We ran LC-ωPBE-D3(BJ)/SMD//B3LYP-D4 on Si–O bond cleavage by aqueous HF₂⁻ in the low-k organosilicate cluster model Si(CH₃)₂(OH)-OSi(OH)₃ (with 3 extra water molecules treated explicitly, 1 mol L⁻¹ etchant, direct pathway involving no adduct) (remark: this method missed its lab check; a lower path may exist) and found that its Gibbs free energy of activation ΔG‡ at 25 °C for the greatest climb from the reactants or any previously reached minimum is 89.0 kJ/mol and its decadic logarithm of the Eyring–Polanyi rate per bond in s⁻¹ at 25 °C with etchant at 1 mol dm⁻³ is -2.8.